DFT results

GGA-PBEsol predicts that Zr4CuAg (space group P4/mmm) has a volume of 19.6 Å³ per atom.
LAK gives LaFe2Si2 (space group I4/mmm) a volume of 16.7 Å³ per atom.
r²SCAN gives Sr4AsBiO (space group I4mm) a volume of 29.9 Å³ per atom.
vdW-DF2 gives TiRhCuSn (space group F-43m) a volume of 17.0 Å³ per atom.